formula, case, functional, remark, minimum C–H bond length [Å], longest C–H bond [Å], height h above the top non-H atom of the adsorbate-free slab [Å]
α-cristobalite SiO2(101) with 4.9 single silanols per nm², "C atom (in C4H11N2Sb; bonded to 3 H and N; C-N 1.47 Å; one of 2 alike) of the adsorbed product of the step O-Sb(NMe2)2* + H → O-Sb(NMe2)(NMeCH2)* + H2 (earlier: Sb(NMe2)3 binds at O-H and loses NMe2 as HNMe2), coverage 0.61 per nm²", r2SCAN+rVV10, the product may have lower forms, 1.09, 1.10, 1.7